First-principles data

Within BLYP, Cr(Ca) in scheelite-type calcium molybdate (I4₁/a) (1-in-4 replacement) is found to have a net spin magnetization integrated over the cell of 4 μB and a maximum local spin moment of 3.048 μB.